| crystal | symmetry | theory | remark | result |
|---|---|---|---|---|
| hexagonal InGaO$_3$(10$\bar{1}$0) surface | - | band alignment (HSE06, as a correction to r2SCAN+rVV10) | - | HSE06 limiting barrier height for carriers from GaAs -0.13 eV; E$_{CBM}$ − E$_{CBM}$(GaAs) at the HSE06 level -0.13 eV; HSE06 hole injection barrier from GaAs 2.02 eV |
| scheelite-type sodium pertechnetate | - | r2SCAN meta-GGA | - | volume 13.7 A^3/atom |
| calcite-type indium borate | R$\bar{3}$c | vdW-DF-cx | - | formation energy from the elements -2.13 eV atom⁻¹ |
| diamond (C) crystal grown at a temperature of 1600 °C with 10^18.5 boron atoms per cubic centimeter | - | r2SCAN | an upper limit | log₁₀(compensating charge density/cm⁻³) 12 |